DFT results

compound & case & method & remark & stable charge with the Fermi level at the VBM of monolayer MoS2 [e] & stable charge with the Fermi level at the CBM of monolayer MoS2 [e] \\
\hline
sulfur vacancy with an added fluorine atom near the interface of amorphous HfO$_{2}$ deposited on monolayer MoS$_{2}$ & within 1L MoS$_{2}$, 1.5 Å away from interface no. 1 & TASK & one site in one model; shallow levels aren't counted & 1 & 0.00 \\
Mo on Si's site near the interface of amorphous SiO2 on monolayer MoS2 & 5.3 Å into the amorphous SiO2 from interface 2, at a site bonded to 4 O & TASK & one site in one model; shallow levels aren't counted & 1 & 0.00 \\